Q: What does r2SCAN give for O12Rb3U4 (3 1 0) [#229]?
A: The E_surf is 0.85 J m-2.

Task: estimate the r2SCAN result for the (100) surface of Ag24Sb7AsS32 [Cm].
Answer: E_surf 0.18 J m-2

Task: estimate the PBEsol result for CaO5Ti2 (0 0 1) [#59].
Answer: E_surf 0.74 J m-2

Q: What does r2SCAN give for Ga16Rh7Zr6 (3 3 1) [#225]?
A: The E_surf is 1.56 J m-2.

Task: estimate the r2SCAN+rVV10 result for AlLu4N3 (10-12) [#194].
Answer: E_surf 1.87 J m-2

Q: What does r2SCAN give for the (150) surface of Ti2Zn2Al [Cmmm]?
A: The E_surf is 1.70 J m-2.

Task: estimate the r2SCAN result for the (10-2) surface of Tl3BSe3 [P21/m].
Answer: E_surf 0.15 J m-2

Q: What does r2SCAN+rVV10 give for the (21-30) surface of wurtzite CdS [P63mc]?
A: The E_surf is 0.55 J m-2.

Task: estimate the r2SCAN result for the (10-14) surface of TiMoC2 [R-3m].
Answer: E_surf 1.43 J m-2

Q: What does r2SCAN give for antiperovskite Fe3NRh (1 1 1)?
A: The E_surf is 2.09 J m-2.

Q: What does r2SCAN give for the (130) surface of Ta4MoFe [Cmmm]?
A: The E_surf is 3.07 J m-2.

Task: estimate the r2SCAN result for Bi4PbS7 (2 0 -1) [#12].
Answer: E_surf 0.35 J m-2

Task: estimate the r2SCAN result for PPd5Y (1 1 3) [#123].
Answer: E_surf 1.41 J m-2

Task: estimate the r2SCAN result for BCu2GaS4 (1 0 2) [#82].
Answer: E_surf 0.53 J m-2

Task: estimate the r2SCAN result for Cu2GeS4Sr (0 0 1) [#121] (remark: may be polar).
Answer: E_surf 0.90 J m-2

Q: What does r2SCAN+rVV10 give for the (101) surface of Ga3(NO2)4(NO3)16As [I-4] (remark: may be polar)?
A: The E_surf is 0.27 J m-2.

Q: What does r2SCAN give for MnPt6Ta (1 1 2) [#123]?
A: The E_surf is 1.98 J m-2.

Task: estimate the r2SCAN result for PRuSc (2 1 0) [#62].
Answer: E_surf 1.77 J m-2

Task: estimate the r2SCAN+rVV10 result for LaSbTe (0 0 1) [#129].
Answer: E_surf 0.48 J m-2

Q: What does r2SCAN give for LiNiSb2 (0001) [#164] (no spin)?
A: The E_surf is 0.50 J m-2.

Task: estimate the r2SCAN result for NiPdSi2 (1 1 0) [#26] (no spin).
Answer: E_surf 1.41 J m-2

Q: What does r2SCAN give for ReW3 (2 1 0) [#223]?
A: The E_surf is 3.60 J m-2.

Q: What does r2SCAN give for the (001) surface of Hf15ZrC8N8 [P1]?
A: The E_surf is 2.50 J m-2.

Task: estimate the r2SCAN result for Al3Hf2Zn (11-20) [#166].
Answer: E_surf 1.93 J m-2